DFT-r2SCAN predicts that Sc3Zr3RhTe2 (space group P-62m) has a quadrupole coupling size (Zr) of 24.6 MHz, a highest NQR line (Zr) of 7.15 MHz, a field gradient Vzz (Rh) of 17.5 ×10²¹ V/m², a field gradient's asymmetry (Rh) of 0.00, a field gradient Vzz (Te) of -10.4 ×10²¹ V/m² and a field gradient's asymmetry (Te) of 0.00.

DFT-r2SCAN gives RhFeGe (space group P4/nmm, no. 129) a magnetic moment of 0.0 μB/atom.

DFT-r2SCAN predicts that Ga₃Na₃GeO₈ (space group R3̄m, no. 166) has a calculated least direct gap of 4.22 eV.

DFT-r2SCAN predicts that Al₂Y₄O (space group I4/mmm, no. 139) has a wavelength (dip in reflectance) of 390 nm and a reflectance (dip in reflectance) of 36 %.